Computed values

Q: What does GGA-PBEsol give for a v(Ga)^0 center in Ba2Mg6Ga3 (P31m) (33 atoms per supercell, pure elements as reference)?
A: The formation energy is 0.86 eV.